compound  symmetry  case  method  remark  result
Mo2NbZrSiGe  Pm, monoclinic  (1,1) superlattice  DFT (PBEsol)  -  density of states within about 0.4 eV of the Fermi level 0.613 states/eV per atom
HfCrN2  I4_1/amd, tetragonal  -  r2SCAN+rVV10  -  density of states within about 0.4 eV of the Fermi level 0.266 states/eV per atom; spin polarisation near the Fermi level 10.07 %; largest spin moment on one atom 2.703 μB; orbital moment of the most magnetic element -0.011 μB
BiAg2Sb  Pmma, orthorhombic  (1,1) superlattice  mBEEF  -  density of states within about 0.4 eV of the Fermi level 0.417 states/eV per atom
Nb2Cu  I4/mcm  -  LAK  -  density of states within about 0.4 eV of the Fermi level 0.875 states/eV per atom
Sc3B  R-3m, rhombohedral  -  MGGAC  -  density of states within about 0.4 eV of the Fermi level 1.225 states/eV per atom
Cr4VNb  F-43m, cubic  (1,1) superlattice  HSE06 hybrid DFT  -  density of states within about 0.4 eV of the Fermi level 0.717 states/eV per atom
Pd3CuAgSb  Pmmm  1 + 1 superlattice  r2SCAN+SOC  -  density of states within about 0.4 eV of the Fermi level 0.380 states/eV per atom
CrVMoTaC2  Pm, monoclinic  (1,1) superlattice  AM05  -  density of states within about 0.4 eV of the Fermi level 0.669 states/eV per atom
RuNiNb2  P4/mmm, tetragonal  (1,1) superlattice  HSE06 hybrid DFT  -  density of states within about 0.4 eV of the Fermi level 0.693 states/eV per atom
B2 AlRh  Pm-3m, cubic  -  HSE06 hybrid DFT  -  density of states within about 0.4 eV of the Fermi level 0.212 states/eV per atom
MoW3  Immm  -  MS0  -  density of states within about 0.4 eV of the Fermi level 0.494 states/eV per atom
BiU2SbTe2  P2_1/m, monoclinic  (2,2) superlattice  DFT (PBEsol)  -  density of states within about 0.4 eV of the Fermi level 2.202 states/eV per atom; spin polarisation near the Fermi level 85.76 %; largest spin moment on one atom 2.349 μB
FeCoRuGe  R-3m  2 + 2 superlattice  BLYP  -  density of states within about 0.4 eV of the Fermi level 0.927 states/eV per atom; spin polarisation near the Fermi level -40.72 %; largest spin moment on one atom 2.852 μB
TiCo2AsP  P3m1  1 + 1 superlattice  mBEEF  doubtful: the average over energy may be far from the value at the Fermi level itself, and can even change the other way  density of states within about 0.4 eV of the Fermi level 0.722 states/eV per atom
ordered Cd0.5Hg0.5O  Pmma, orthorhombic  (1,1) superlattice  PBEsol+D3  -  density of states within about 0.4 eV of the Fermi level 0.176 states/eV per atom
ordered TiSe0.5S0.5  P-6m2, hexagonal  (1,1) superlattice  MS2  -  density of states within about 0.4 eV of the Fermi level 0.284 states/eV per atom
Ag2Zn2InGa  Pm  -  DFT (PBEsol)  -  density of states within about 0.4 eV of the Fermi level 0.312 states/eV per atom
AlPtMg  P6_3/mmc, hexagonal  -  HSE12  -  density of states within about 0.4 eV of the Fermi level 0.240 states/eV per atom
SrMgNiPdSi2  P2/c  2 + 2 superlattice  r2SCAN meta-GGA  -  density of states within about 0.4 eV of the Fermi level 0.420 states/eV per atom
PdSc  Pm-3m, cubic  -  DFT (PBEsol)  -  density of states within about 0.4 eV of the Fermi level 0.722 states/eV per atom
Ti2CrCo  P4/mmm  -  MVS  -  density of states within about 0.4 eV of the Fermi level 0.901 states/eV per atom
Cu2HgSbSe2S2  Fmm2, orthorhombic  (1,1) superlattice  MN12-L  doubtful: the average over energy may be far from the value at the Fermi level itself, and can even change the other way  density of states within about 0.4 eV of the Fermi level 0.310 states/eV per atom
ZnIr2La2  Immm, orthorhombic  -  DFT (PBEsol)  -  density of states within about 0.4 eV of the Fermi level 0.650 states/eV per atom
IrBaS2  Cmcm, orthorhombic  -  r2SCAN+rVV10  -  density of states within about 0.4 eV of the Fermi level 0.435 states/eV per atom
V4AlInC2  P-3m1  2 + 2 superlattice  DFT-LDA  -  density of states within about 0.4 eV of the Fermi level 0.621 states/eV per atom
CdI2-type PdTe2  -  -  HSE06+D3(BJ)  -  density of states within about 0.4 eV of the Fermi level 0.401 states/eV per atom; shear modulus (Hill average) 25.81 GPa; Young's modulus (Hill average) 70.06 GPa; elastic constant C11 144.2 GPa; elastic constant C12 66.43 GPa; elastic constant C13 59.10 GPa
PtTi3  Pm-3m, cubic  -  MS2  -  density of states within about 0.4 eV of the Fermi level 1.383 states/eV per atom
SnCo4U  F-43m, cubic  -  DFT-LDA  -  density of states within about 0.4 eV of the Fermi level 1.395 states/eV per atom
YGe2  C2/m  -  v2-sregTM  -  density of states within about 0.4 eV of the Fermi level 0.435 states/eV per atom
GaCo2Ge  Fm-3m, cubic  -  DFT-LDA  -  density of states within about 0.4 eV of the Fermi level 0.652 states/eV per atom; spin polarisation near the Fermi level 0.09 %; largest spin moment on one atom 0.565 μB
Co4NbTi  F-43m, cubic  (1,1) superlattice  DFT (PBEsol)  -  density of states within about 0.4 eV of the Fermi level 1.442 states/eV per atom; spin polarisation near the Fermi level -8.62 %; largest spin moment on one atom 0.350 μB
AuAgV  Cm, monoclinic  (1,1) superlattice  r2SCAN meta-GGA  -  density of states within about 0.4 eV of the Fermi level 0.556 states/eV per atom